Calculations on the Σ3 (112) symmetric tilt grain boundary about the [11̄0] axis in CsCl-type RuAl, with Zn substituting for Al (4.59 solute atoms per nm²) with r2SCAN yield a closest Zn-Ru approach of 2.58 Å, a closest Zn-Al approach of 2.63 Å, a Bader charge on the zinc solute of 0.17 e and an expansion normal to the boundary relative to the clean boundary of -0.02 Å.